Calculated properties

According to r2SCAN with HSE06 band edges + a hydrogenic model with r2SCAN's band mass, the S_P defect in ordered Ga0.75Al0.25P (P-43m, #215) (ordered phase of the alloy) (remark: this method missed its lab check) has an E(+/0) - E_VBM of 2.25 eV and an E_CBM - E(+/0) of 0.04 eV.
According to r2SCAN-D4/SMD//B3LYP-D4, the aqueous oxidation of the Ge-Ge bond of GeH3-GeH3 (a cluster model of germanium) by H2O2 with F⁻ (3 further explicit waters, etchant at 1 mol/L, its parts already together, one-step oxidation) (remark: this method missed its lab check; ωB97M-V's barriers for Ge and SiGe are far above those from measured etch rates) has a Gibbs free energy barrier at 25 °C (largest rise from the reactants or any preceding minimum) of 125.7 kJ/mol and a log10 of the per-bond transition state theory rate in s⁻¹ at 25 °C with 1 M preformed etchant complex of -9.2.
According to rev-vdW-DF2, the reaction H2O2* → 2 OH* on Ir(111) precovered with 1.9 (MeCp) per nm² (A = 1.61 nm²) (remark: not checked against measurements) has a reaction energy relative to isolated adsorbed species, without coadsorbate interactions of -2.52 eV.
At the HSE06 ΔSCF on r2SCAN+rVV10 geometries level, a surface Zn atom (bonded to 3 O, and to F of the adsorbate; 1.2 Å below the adsorbate-free surface's top heavy atom) beside reacted NF3 (split into NO (with O from the slab, on O) and 3 × F (on Zn)) on hydroxylated (0001) surface of wurtzite ZnO with 5.6 bridging OH groups per nm² (θ = 0.92 nm⁻²) (remark: its lab check passed, but had no case like this; the slab has an unscreened polarization field; the slab's own field lowers the top's lines by roughly 0.2 eV against the substrate's; its calibration, in a metal, may not carry over; other products may be lower) shows a binding energy E_b of the zinc 2p3/2 level with respect to the vacuum level of the surface without adsorbates (calibrated to one measured line) of 1024.30 eV.
According to r2SCAN+rVV10, the polar Pca2₁ phase of Hf0.5Zr0.5O2 with 12.5 cat.% Gd and F on 6.25% of anion sites (0 GPa, one Hf14Zr14Gd4O60F4 quasirandom supercell, spatially uniform +P to −P switching, tetragonal pathway) (remark: this method missed its lab check; the tetragonal structure is distorted; real films switch at far lower fields) has an intrinsic switching field from the maximum slope of the energy path, forward of 15.4 MV/cm and an E_c,int from the path's maximum slope, backward direction of 11.8 MV/cm.
At the LAK on r2SCAN geometries level, an In atom (bonded to 5 O; 3.61 Å from the defect) at interstitial H (charge -1; as H on metal; nearest metals Ga at 1.7 Å, In at 1.9 Å, Zn at 2.8 Å, Zn at 2.9 Å and Zn at 3.2 Å) in amorphous indium gallium zinc oxide with an atomic ratio of In:Ga:Zn = 1:1:2 (remark: such values missed their lab check, which had only other elements; a learned potential made the glass; usually not the lowest form at this charge) shows a ¹¹⁵In quadrupolar coupling constant C_Q of -227 MHz.
At the DFT (r2SCAN) level, the (C_O + Ca_Zr) complex in monoclinic O2Zr (P21/c, #14) (charge -2, on the O site with 3 Zr at 2.05 to 2.16 Å, atom: Ca with 6 O at 2.20 to 2.38 Å, part of the defect) shows a QTAIM atomic charge of Ca in the ground state of 1.55 e.
According to r2SCAN on r2SCAN+rVV10 geometries, a surface W atom (bonded to 10 W, and to Ti of the adsorbate; level with the adsorbate-free surface's top heavy atom; one of 2 alike) beside the adsorbed product of the step TiCl2* → TiCl* + Cl* (earlier: TiCl4 dissociates at its bond to Cl, then the fragment gives Cl to the face) on bare W(110) surface (θ = 0.88 nm⁻²) (remark: the product may have lower forms) has an atoms-in-molecules (AIM) charge on W in the ground state of -0.22 e and a Bader charge on W in the core-hole state, including the charge of the hole of -0.84 e.
At the rev-vdW-DF2 on r2SCAN+rVV10 geometries level, the reaction Si-H + HBr → Si-Br + H2 of one molecule with one Si-H bond in a-SiC:H (42 at.% H, Si40C44H60) (averaged over 3 representative bonds) (remark: the same calculation in r2SCAN+rVV10 missed its lab check on reaction energies; the glass is a bond-switching model; at some sites it includes a lasting rearrangement of the glass) shows an energy of reaction (referenced to the free gas and pristine glass, with the byproduct desorbed to the gas phase, negative when favorable) of -0.17 eV.
At the DFT (r2SCAN) level, a Zn atom (bonded to 5 O; 3.64 Å from the defect) at an O vacancy with one H 3.9 Å away (charge -1; as H on metal; the missing O was bonded to 1 In and 2 Ga; the metals nearest to the vacant site are In at 1.4 Å, Ga at 1.7 Å, Zn at 2.2 Å, Ga at 2.8 Å and Zn at 3.6 Å) in amorphous In-Ga-Zn oxide (In:Ga:Zn = 1:2:1) (remark: not checked against measurements; a learned potential made the glass; metals trap two of the electrons, and in HSE06 such forms are almost never as stable as charge +1; without the cell's charged background, about 0.2 eV higher per unit of positive charge; with the core hole its sign may differ) shows a Zn 1s binding energy shift in the initial-state approximation, relative to the Zn mean in the pristine film of -0.22 eV and an initial-state Zn 1s core-level binding energy shift relative to the same atom in the defect-free structure of -0.10 eV.
At the harmonic transition-state theory on rev-vdW-DF2 level, the surface reaction HI_ad → H_ad + I_ad on Ru(0001) in the presence of 11.8 preadsorbed F per nm² (A = 1.02 nm²) (remark: this method missed its lab check on clean surfaces' barriers; any barrier to entering the layer is left out) shows a base-10 logarithm of the reaction probability per incident gas molecule at 300 °C, if not blocked by the layer of -2.4.
According to transition-state theory with Eckart tunneling on PW6B95-D3(BJ)//ωB97X-D3(BJ), the protonolysis reaction MoCl2I2(g) + HI(g) → MoClI3(g) + HCl(g) (remark: the same calculation in ωB97M-V missed its lab check on rates; part of the path wasn't followed, so the barrier may be higher) has a log10 k at 100 °C (high-pressure limit, k in cm³ molecule⁻¹ s⁻¹) of -19.1, a log10 k at 200 °C (high-pressure limit, k in cm³ molecule⁻¹ s⁻¹) of -17.9, a log10 k at 300 °C (high-pressure limit, k in cm³ molecule⁻¹ s⁻¹) of -17.1 and a log10 k at 400 °C (high-pressure limit, k in cm³ molecule⁻¹ s⁻¹) of -16.5.